First-principles data

Within GGA-PBEsol, a neutral Au vacancy (next to 2 Au and 10 Cu) in Au5Cu7 (C2/m) (36-atom cell, Au-rich) is found to have a formation energy of 1.48 eV.

Within HSE06 hybrid DFT, a P-on-N substitution (next to 3 Ga and 1 Mg) in MgGa2SnN4 (Pm) (1 in 16) is found to have a lattice constant a of 5.393 Å, a lattice constant b of 3.340 Å, a lattice constant c of 5.798 Å, a mean distance from the doped site to its 4 nearest neighbours of 2.316 Å and a change in volume per atom of 3.798 %.

Within PET-OMat-S (machine-learned potential), Bi substituting for Hf in HfNi2Si2 (I4/mmm) (1 in 5) is found to have a substitution energy of 4.05 eV.

Within HISS, the (001) surface of CoNi2Al2 (I4/mmm) (14.4 Å film) (remark: doubtful: it includes the strain energy of another functional's geometry) is found to have a surface energy of 2.36 J/m².

Within r2SCAN meta-GGA, the Ti4VIr3(100) surface (I4/mmm) (8.7 Å film) is found to have a density of states within about 0.2 eV of the Fermi level of 0.669 states/eV per atom, a spin polarisation near the Fermi level of -37.07 % and a largest spin moment on one atom of 2.542 μB.

Li3Ba3SbBi2 (P-62m) was studied in MACE-MPA-0 (machine-learned potential), where its volume equals 33.4 Å³ per atom.

The (110) surface of Hf2VZn (P4/mmm) (20.8 Å film) was studied in GGA-PBEsol (remark: doubtful), where its surface energy equals 1.97 J/m².

Within r2SCAN meta-GGA, the CdO(0001) surface (P63/m) (5.6 Å film) is found to have an electron affinity of 4.37 eV.

Within HSE06 hybrid DFT, a neutral vacant N site in InAl2NAs2 (I-4m2) (30-atom cell, from the pure elements) (remark: doubtful: it includes the strain energy of another functional's geometry) is found to have a formation energy of 2.40 eV.

A Na-on-Si substitution in Heusler MnCo2Si (Fm-3m) (1 in 8) was studied in r2SCAN+rVV10, where its substitution energy equals 5.39 eV.

A Cl-on-Br substitution in ScBi2S4Br (C2/m) (1 in 6) was studied in HSE06 hybrid DFT, where its lattice constant a equals 12.69 Å, its lattice constant b equals 3.827 Å, its lattice constant c equals 9.632 Å, its mean distance from the doped site to its 14 nearest neighbours equals 3.680 Å and its change in volume per atom equals -0.479 %.

the Li2PbGeS3Se(010) surface (Cm) (18.4 Å film) was studied in EV93, where its ionization energy equals 4.88 eV.

Within DFT-LDA, Fe2NiGa (I4/mmm) is found to have a density of states within about 0.2 eV of the Fermi level of 0.812 states/eV per atom, a mean Fermi velocity of 3.226 10⁵ m/s, a spin polarisation near the Fermi level of -25.73 % and a largest spin moment on one atom of 2.108 μB.

Pt2AgCuAl4 (Pmm2) was studied in GGA-PBEsol, where its volume equals 14.6 Å³ per atom.

InGa3P2As2 (Cm) was studied in HSE06 hybrid DFT, where its volume equals 22.8 Å³ per atom.

SrCuMnTe3 (P21/m) was studied in r2SCAN meta-GGA, where its lattice constant a equals 8.813 Å, its lattice constant b equals 4.195 Å, its lattice constant c equals 9.399 Å, its density equals 5.803 g/cm³, its mean distance to the nearest neighbour equals 2.810 Å and its β of the conventional cell equals 104.1 °.

Within GGA-PBEsol, the PtCu3(0001) surface (P63/mmc) (4.2 Å film) (remark: doubtful) is found to have a density of states within about 0.2 eV of the Fermi level of 0.465 states/eV per atom.

Pt4GaSn (P4/mmm) was studied in GGA-PBEsol, where its density of states within about 0.2 eV of the Fermi level equals 0.351 states/eV per atom, its shear modulus (Hill average) equals 37.65 GPa, its Young's modulus (Hill average) equals 105.6 GPa, its elastic constant C11 equals 214.7 GPa, its elastic constant C12 equals 195.7 GPa and its elastic constant C13 equals 157.9 GPa.

A neutral B interstitial in Mg2Ni3B (R-3m) (24-atom cell) was studied in GGA-PBEsol, where its density of states within about 0.4 eV of the Fermi level equals 0.415 states/eV per atom.

Within GGA-PBEsol, the Sc2SiTe(10-10) surface (R-3m) (4.5 Å film) is found to have a density of states within about 0.2 eV of the Fermi level of 0.858 states/eV per atom.

VMn2Zn (P4/mmm) was studied in GGA-PBEsol (remark: doubtful), where its magnetic moment equals 0.70 μB per atom.

Within GGA-PBEsol, a Co-on-Al substitution in calcium titanate-type MgAl2O4 (1 in 20) is found to have a net spin moment of the cell of 4 μB and a largest spin moment on one atom of 2.817 μB.

the Ta2Rh3(010) surface (Fdd2) (6.6 Å film) was studied in HSE12s, where its density of states within about 0.2 eV of the Fermi level equals 0.659 states/eV per atom.

V2MoSi (Ama2) was studied in GGA-PBEsol, where its volume equals 13.1 Å³ per atom.